Calculated properties

amorphous InGaZnO4 quenched at 270 K/ps, Zn atom (bonded to 4 O; to 5 O without the defect; 2.53 Å from the defect) at an O vacancy (charge 0; the missing O was bonded to 1 In, 1 Ga and 1 Zn; nearest metals Ga at 1.6 Å, In at 2.4 Å, Zn at 2.5 Å, Zn at 2.8 Å and In at 3.0 Å) by LAK on r²SCAN geometries (remark: such values missed their lab check; a learned potential made the glass; it may ionize in a larger cell) -> C_Q (e²qQ/h) of ⁶⁷Zn 42.5 MHz
Ru(0001), with a quarter layer of O in hcp hollows (2×2), C atom (bonded to 2 H and 2 C; one of 2 alike) of intact adsorbed BuSH, coverage 0.99 per nm² by r²SCAN on r²SCAN+rVV10 geometries -> Bader charge on C in the ground state 0.08 e, initial-state C 1s CLS range over like atoms (max − min) 0.22 eV
In_6/α-cristobalite SiO2(101), F coverage 4.9 per nm², lowest-energy isomer identified, without surface reaction by r²SCAN+rVV10 (remark: this method missed its lab check) -> cluster binding energy per atom vs. separated adatoms on the surface (positive = bound) 1.39 eV, binding energy of one atom to the rest of the adsorbed cluster, relative to an isolated adatom (positive if bound) 2.26 eV, average energy per atom needed to remove all atoms of the cluster from the surface to vacuum as free atoms 1.68 eV, reaction energy for dissociation into adsorbed fragments of 4 and 2 atoms 2.75 eV
Al(CH3)2* → Al(CH3)* + CH3* on Mo(111) by rev-vdW-DF2 (remark: this method puts whole depositions too far uphill) -> energy of reaction with all species adsorbed separately -0.05 eV
(Al + Sb)-doped rutile TiO2 (16-f.u. cell, Ti sites substituted with 1 Al and 1 Sb), lowest arrangement found, stress-free, space group Fmm2 by r²SCAN+rVV10 (remark: not checked against measurements) -> fraction of O character at the top of the valence band 0.98, CBM Ti fraction 0.94
H–Si(100)(2×1) with one Si–H bond per dimer atom, band of the bend of SiH bonded to three Si (2 modes per cell) at the reacting site before the step Si-H* + BCl3 → Si-BCl2* + HCl, cell area 1.2 nm² by rev-vdW-DF2 (remark: not checked against measurements) -> per-cell infrared absorption intensity for light polarized normal to the surface 0.2 km/mol
amorphous HfO2 with 6.7 OH/nm², reaction O-H* + Hf(NMe2)4 → O-Hf(NMe2)3* + HNMe2 (first ligand exchange), 1.19 nm² surface cell by RPBE//r²SCAN+rVV10 (remark: not checked against measurements; one patch of a glass that a learned potential made) -> reactant adsorption energy (negative if bound) -0.07 eV, overall reaction energy, from separated reactants to separated products -0.54 eV, energy of reaction from isolated reactants to isolated products, at the best site identified -0.36 eV, reaction energy ΔE, separated reactants → adsorbed products (before desorption) -0.39 eV, desorption energy of the gas-phase product -0.15 eV
polar orthorhombic (Pca21) ZrO2 with Y on 6.25% of the cation sites and compensating vacancies on 1.56% of the O sites, (001) film at -3% biaxial strain, one quasi-random Zr30Y2O63 cell, lowest unconstrained path found for polarization reversal in 32 formula units by r²SCAN+rVV10 -> V/N_cation at the transition state 32.88 Å^3, calculated band gap (at the transition state) 3.9 eV
L21 Ni2HfAl by r²SCAN + Boltzmann transport with electron-phonon scattering (remark: this method missed its lab check on Hall coefficients for a constant mean free path) -> ordinary low-field Hall coefficient R_H at 295 K (negative for electrons) -0.319 ×10⁻¹⁰ m³/C, phonon-limited μ_H(295 K) 0.83 cm² V⁻¹ s⁻¹
removal of one iodine atom from an isolated SeI4 molecule to leave SeI3 by r²SCAN-D4//ωB97X-D3(BJ) (remark: not checked against measurements) -> BDE(0 K) 0.58 eV
clean C54-TiSi2(001), surface Ti atom (bonded to 8 Si, and to C of the adsorbate; 0.1 Å above the adsorbate-free surface's top heavy atom) beside intact adsorbed MgCp2, surface concentration Γ = 0.64 nm⁻² by RPBE ΔSCF on r²SCAN+rVV10 geometries (remark: its lab check passed, but had no case like this; the thin slab distorts; the surface is metastable, as it has a lower form; partly dissociated, with a bond stretched by over 18%; its calibration, in a metal, may not carry over) -> Ti 2p3/2 BE (vs. E_F, one-point calibration to experiment) 454.05 eV